- monoclinic WV<sub>3</sub>SeTe<sub>7</sub> (Pm), using the WMo<sub>3</sub>SeTe<sub>7</sub> cell parameters: rev-vdW-DF2 mean density of states in a window of roughly ±0.4 eV centred on E<sub>F</sub> 0.738 states/eV per atom
- orthorhombic HfTi<sub>7</sub>Si<sub>8</sub> (hafnium titanium silicide) (Fmmm): AM05 mean density of states in a window of roughly ±0.4 eV centred on E<sub>F</sub> 0.603 states/eV per atom
- tetragonal Ru-Cu-Al compound Ru<sub>8</sub>CuAl<sub>7</sub> (I4/mmm), under biaxial strain of +0.5% in the (001) plane: r2SCAN mean density of states in a window of roughly ±0.4 eV centred on E<sub>F</sub> 0.800 states/eV per atom, energy relative to the unstrained structure 0.726 meV per atom, mean biaxial stress (tension positive) 1.719 GPa
- Ir6MoSi6 (P6/mmm): PBEsol mean density of states in a window of roughly ±0.4 eV centred on E<sub>F</sub> 0.494 states/eV per atom, near-E<sub>F</sub> spin polarization 7.86 %, maximum spin magnetic moment on a single atom 0.811 Bohr magnetons